Computed values

## GeScInTe4 (space group I-4m2)
MACE-MPA-0 (machine-learned potential) results
lowest optical-branch frequency at the BZ center (negative for an imaginary mode): -67.73 cm⁻¹

## tetragonal Sc3InAl2N6 (space group P4mm, #99), +1.6% (001) biaxial strain
PET-MAD-S 1.6 (machine-learned potential) results
lowest optical-branch frequency at the BZ center (negative for an imaginary mode): -193.9 cm⁻¹

## wurtzite BAs (space group P63mc)
GFN1-xTB (tight binding) results
lowest optical-branch frequency at the BZ center (negative for an imaginary mode): 127.9 cm⁻¹

## HfTiO4 (space group Pc), -2.4% biaxial strain in the (001) plane
PBEsol results
lowest optical-branch frequency at the BZ center (negative for an imaginary mode): 127.4 cm⁻¹